HISS gives a •Si≡C3 center with H added close to the interface of SiO2 with (1-100)-oriented 4H-SiC (d = 0.4 Å into 4H-SiC from interface 2) (remark: one site in one model; a lower structure may be missing; the defect moves or rebonds away from this site; the same calculation in HSE06 missed its lab check) an ε(+1/0) − E_VBM, 4H-SiC of 0.55 eV.